Calculated properties

HSE06 predicts that Mn at an interstitial site (Mnᵢ) in α-Ge (at the measured lattice, charge +2, spin 5/2, about Td symmetry, nucleus: Ge with 4 Ge at 2.44 to 2.45 Å, 4.71 Å from the atom with the most spin, mean of 12 alike) (remark: the isotropic part lacks core polarization) has an a_iso(⁷³Ge) of -0.63 MHz and an anisotropic ⁷³Ge hyperfine coupling constant b (A∥ = a + 2b) of -0.07 MHz.

r2SCAN on HSE06 geometries predicts that Tc substituting for Ge (TcGe) in rutile GeO₂ (charge +2, spin 1/2, about D2h symmetry, nucleus: Ge with 6 O at 1.85 to 1.99 Å, 3.5 Å from the atom with the most spin, mean of 4 alike) (remark: the isotropic part lacks core polarization) has an a_iso(⁷³Ge) of -4.54 MHz and an anisotropic ⁷³Ge hyperfine coupling constant b (A∥ = a + 2b) of -0.35 MHz.